First-principles data

| crystal | space group | functional | shear modulus μ [GPa] | Young's modulus of elasticity [GPa] | Poisson coefficient | crystallographic density Dx [g/cm³] | inverse volume compressibility [GPa] | elastic anisotropy index Aᵁ |
|---|---|---|---|---|---|---|---|---|
| BaLaIn | P4/nmm | r²SCAN | 12.2 | 31.0 | 0.28 | 5.25 | 22.8 | 0.33 |